DFT results

## CaSi₂ in R3̄m, No. 166, 0.2 atomic percent excess silicon
r²SCAN + dilute-defect thermodynamics results
remark: this method missed its lab check on diffusion in compounds; a lower path may exist
effective activation energy at 300 °C of diffusion by the Ca antisite-vacancy pair, formation plus migration (in the basal plane): 7.46 eV
effective activation energy at 300 °C of diffusion by the Si antisite-vacancy pair, formation plus migration (in the basal plane): 1.09 eV

## surface reaction AlH(CH₃)₂I* + Cu* → AlH(CH₃)I* + Cu(CH₃)* on the Al-terminated (001) surface of θ-CuAl₂
r²SCAN+rVV10//rev-vdW-DF2 results
remark: the same calculation in rev-vdW-DF2 missed its lab check; the surface itself rearranges; the saddle is only one stage's, and another may be higher; DFT didn't follow the whole path
activation barrier from the separately adsorbed reactants: 0.65 eV